{"compound": "layered hexagonal AlN alloyed with Zn and Hf (16.7% and 16.7% of the cation sublattice, respectively), flat layers imposed", "system": "-2% biaxial strain relative to the wurtzite phase's (0001) plane, one Al₃₂Zn₈Hf₈N₄₈ SQS cell", "method": "HSE06 on r2SCAN+rVV10 geometries", "remark": "not checked against measurements", "energy relative to the wurtzite film [meV per formula unit]": 457.7}
{"compound": "O-doped layered hexagonal AlN, held flat, with O on 6.25% of anion sites and 2.08% of cation sites vacant for compensation", "system": "clamped to the wurtzite phase's (0001) plane at +1% biaxial strain, Al47N45O3 cell", "method": "DFT-LDA", "remark": "not checked against measurements", "energy relative to the wurtzite film [meV per formula unit]": 298.0}
{"compound": "layered hexagonal AlN alloyed with Ca and Si (16.7% and 16.7% of the cation sublattice, respectively), flat layers imposed", "system": "+2% biaxial strain relative to the wurtzite phase's (0001) plane, one Al₃₂Ca₈Si₈N₄₈ SQS cell", "method": "HSE06 on r2SCAN+rVV10 geometries", "remark": "not checked against measurements", "energy relative to the wurtzite film [meV per formula unit]": 368.9}
{"compound": "layered hexagonal AlN alloyed with Zn and Ti (16.7% and 16.7% of the cation sublattice, respectively), flat layers imposed", "system": "+3% biaxial strain relative to the wurtzite phase's (0001) plane, one Al₃₂Zn₈Ti₈N₄₈ SQS cell", "method": "HSE06 on r2SCAN+rVV10 geometries", "remark": "not checked against measurements", "energy relative to the wurtzite film [meV per formula unit]": 148.3}